Task: estimate the PET-OMat-S (machine-learned potential) result for the (010) surface of CoNiRu (Imm2) (5.3 Å film).
Answer: γ_surf 2.63 J m⁻²

Q: What does PBE+D3(BJ) give for monoclinic Pt5SSe5Te4 (Cm)?
A: The formation enthalpy is -0.37 eV atom⁻¹.

Q: What does HSE give for rhombohedral SnBiSbTe4 (R3m)?
A: The calculated band-gap energy is 0.48 eV.

Q: What does GGA-PBEsol give for the (110) surface of zinc-blende SnC (F-43m) (5.3 Å film, hydrogen-capped)?
A: The γ (relative to bulk and molecular H2) is -0.224 J m⁻².

In experiments on NiSi (Pnma), the work function is 4.82 eV.
Task: estimate the r²SCAN result for a (100) slab of orthorhombic NiSi (Pmmn) (thickness t = 13.3 Å).
Answer: workfunction 4.85 eV

Task: estimate the GLLB-SC result for a freestanding sheet of monoclinic ordered WS0.5Se1.5 (P2/m) (1-layer).
Answer: calculated band-gap energy 2.31 eV

Q: What does WC give for a (100) slab of monoclinic TiVGeSi3 (C2) (thickness t = 6.3 Å)?
A: The workfunction is 4.20 eV.

In experiments on MnNi3 (Pm-3m), the ordered moment is 3.18 μB (powder, for Mn, ordered, W = 0.905, neutron diffraction).
Task: estimate the GGA-PBE result for L12 MnNi3 (Pm-3m).
Answer: density of states within about 0.4 eV of the Fermi energy 1.021 states/eV per atom, DOS spin polarization near E_F -0.77 % and maximum site-projected spin moment 3.193 μB

Q: What does GGA-PBE give for a (11-20) slab of rhombohedral CoNiSi4 (R-3m) (thickness t = 7.6 Å)?
A: The workfunction is 4.94 eV.

Q: What does optB88-vdW give for monoclinic TaZrSe4 (C2/c) (remark: doubtful: it includes the strain energy of another functional's geometry)?
A: The formation enthalpy is -1.10 eV atom⁻¹.

Task: estimate the GGA-PBEsol result for neutral selenium on the sulfur site (Se_S) in trigonal ordered PbS0.5Se0.5 (P3m1) (36 atoms per supercell).
Answer: mean outward NN displacement Δr around the defect 0.075 Å and largest displacement of a host atom 0.092 Å

Task: estimate the DFT-LDA result for rhombohedral Cd6Hg2SeSTe6 (R3m).
Answer: formation enthalpy -0.33 eV atom⁻¹

Experiment gives AlAs (F-43m) an electron affinity of 3.5 eV (300 K).
Q: What does GGA-PBE give for the (110) surface of zinc-blende AlAs (F-43m) (6.1 Å film)?
A: The CBM depth below vacuum is 5.02 eV.

Task: estimate the PBEsol+D3(BJ) result for trigonal ordered Ge0.75Sn0.25 (P3m1) (remark: doubtful: it includes the strain energy of another functional's geometry).
Answer: formation enthalpy 0.06 eV atom⁻¹

Task: estimate the GGA-PBE result for a (311) film of Rh (about 11 Å thick, with Co for the outermost Rh).
Answer: magnetization M 0.48 μ_B/atom

Task: estimate the r²SCAN result for monoclinic KNa3Ag8S6 (Cm).
Answer: atomic volume 20.9 Å³ per atom

Q: What does DFT-LDA give for a neutral nickel vacancy defect (v_Ni) (6-fold site) in cubic ZrNi5 (F-43m) (24 atoms per supercell)?
A: The mean outward NN displacement Δr around the defect is -0.058 Å and the largest displacement of a host atom is 0.072 Å.

Task: estimate the GGA-PBEsol result for a (100) slab of orthorhombic RuIrNiSi6 (Imm2) (thickness t = 5.8 Å).
Answer: density of states within about 0.2 eV of the Fermi energy 0.313 states/eV per atom

Measurements on ThO2 (Fm-3m) find a band gap of 5.75 eV.
Task: estimate the r²SCAN+D3(BJ)-ATM result for cotunnite-type ThO2.
Answer: calculated largest energy gap near the Fermi level 4.022 eV and calculated E_gap (HOMO-LUMO) 4.022 eV

Q: What does DFT-LDA give for a neutral ruthenium vacancy defect (v_Ru) in tetragonal RuCuAl4 (P4/mmm) (relative to the pure elements, supercell of 24 atoms) (remark: doubtful: it includes the strain energy of another functional's geometry)?
A: The energy of formation is 2.79 eV.

Q: What does r²SCAN give for a substitutional silver impurity at the copper site (Ag_Cu) (site 3 of 3) in trigonal AuCuSn2 (P3m1) (1 in every 9 substituted)?
A: The density of states within about 0.4 eV of the Fermi energy is 0.309 states/eV per atom.

Q: What does GGA-PBEsol give for a substitutional aluminum impurity at the ruthenium site (Al_Ru) in tetragonal RuIrO4 (P-42_1m) (1 in every 4 substituted)?
A: The density of states within about 0.4 eV of the Fermi energy is 0.483 states/eV per atom.

Task: estimate the revPBE+D3(BJ) result for the (010) surface of BeZn2S2Se (Imm2) (5.6 Å film).
Answer: calculated band-gap energy 2.37 eV

Task: estimate the r²SCAN+D3(BJ) result for a freestanding sheet of 1T-TaS2 (1-layer).
Answer: energy of cleavage 0.46 J m⁻²